Computed values

r²SCAN predicts that a (001) film of ScNiAl2 (about 13 Å thick, with Ga for the outermost Al) (remark: doubtful: the average over energy may be far from the value at the Fermi level itself, and can even change the other way) has a density of electronic states g(E) within roughly 0.2 eV on either side of the Fermi level of 0.544 states/eV per atom.